Ba₂PtInO₆ (Fm3̄m), N_O, 1 in 24
functional: DFT-PBEsol
substitution energy E_sub: 3.88 eV

Sr2MnGe2O7 (P-421m), P substituting for O (site 2 of 3), 1 in 28
functional: DFT-PBEsol
substitution energy E_sub: 4.28 eV

YRuIrB₂ (I4̄m2), Pt_Ru, 1 in 5
functional: SevenNet-l3i5 (machine-learned potential)
substitution energy E_sub: -0.22 eV

SiO₂ (P1), Sb_Si (site 1 of 4), 1 in 16
functional: DFT-PBEsol
substitution energy E_sub: 6.25 eV

BaMn₂Ge₂ (I4/mmm), K_Ba, 1 in 5
functional: DFT-PBEsol
substitution energy E_sub: 1.47 eV

NbTe₄ (C2/c), Bi_Nb, 1 in 6
functional: DFT-r2SCAN
remark: doubtful: it includes the strain energy of another functional's geometry
substitution energy E_sub: 2.64 eV

Cu2C3S3 (P-1), Re substituting for S (site 1 of 3), 1 in 12
functional: DFT-r2SCAN
substitution energy E_sub: 4.93 eV

Cd₂HgZnTe₄ (Amm2), vanadium on the Zn site, 1 in 4
functional: DFT-PBEsol
substitution energy E_sub: 1.46 eV

Cd₂Zn₃S₂Se₃ (Imm2), Ga_Zn (next to 2 S and 2 Se), 1 in 9
functional: DFT-r2SCAN
substitution energy E_sub: 1.62 eV

Zn₃Ta₂O₈ (C2/c), Co_Ta, 1 in 4
functional: DFT-r2SCAN
substitution energy E_sub: 8.92 eV

Fe₃Al₂Si₃ (P1̄), Ga_Al (15-fold site), 1 in 8
functional: r2SCAN+rVV10
substitution energy E_sub: 0.48 eV

Cd₃ZnSe₂Te₂ (Pm), Al_Cd (site 2 of 3), 1 in 12
functional: r2SCAN+SOC
remark: doubtful: it includes the strain energy of another functional's geometry
substitution energy E_sub: 0.97 eV

MgZr₂Ir₃ (P4/mmm), Ru_Ir (next to 6 Ir, 4 Mg and 4 Zr), 1 in 12
functional: DFT-PBEsol
substitution energy E_sub: 0.39 eV

YCo₃O₆ (C2/m), Mn_Co (site 1 of 2), 1 in 9
functional: DFT-PBEsol
remark: doubtful
substitution energy E_sub: -1.00 eV

Pb₄Sn₂S₃Se₃ (P1), Ga_Pb (site 4 of 4), 1 in 8
functional: DFT-HSE06
remark: doubtful: it includes the strain energy of another functional's geometry
substitution energy E_sub: 0.93 eV

MgTa₂S₄ (Imm2), Sb_S (4-fold site), 1 in 20
functional: DFT-PBEsol
substitution energy E_sub: 3.00 eV

Sn₃ZnO₄ (Amm2), Cd_Zn (site 1 of 2), 1 in 4
functional: rVV10
substitution energy E_sub: 0.43 eV

Zr₂Pt₃NiSi₄ (P4̄m2), Zn_Ni, 1 in 4
functional: MACE-MPA-0 (machine-learned potential)
substitution energy E_sub: 0.94 eV

Mg2CuAl (P4mm), Ca substituting for Mg (next to 1 Al, 4 Cu and 8 Mg), 1 in 16
functional: DFT-r2SCAN
substitution energy E_sub: 0.21 eV

SrFe₂OSe₂ (Pmmn), Na_Sr, 1 in 4
functional: r2SCAN+rVV10
remark: not the ground state; doubtful: it includes the strain energy of another functional's geometry
substitution energy E_sub: 2.58 eV

Ta₂WAlC₂ (P3m1), Zr_Ta (site 3 of 4), 1 in 16
functional: DFT-r2SCAN
remark: doubtful: the cells may differ in a second way, such as a distortion that only some of them made, so their differences needn't come from the stated change
substitution energy E_sub: -0.76 eV

PbHg₃Te₄ (P4̄3m), In_Pb, 1 in 4
functional: SG4
remark: doubtful
substitution energy E_sub: -0.54 eV

Sc₃MnAl₃Si₂ (P31m), Ge_Si, 1 in 6
functional: DFT-PBEsol
remark: not the ground state
substitution energy E_sub: -0.09 eV

K5CoSeO2 (P4/mmm), As substituting for Se, 1 in 4
functional: r2SCAN+rVV10
remark: doubtful: it includes the strain energy of another functional's geometry
substitution energy E_sub: 2.54 eV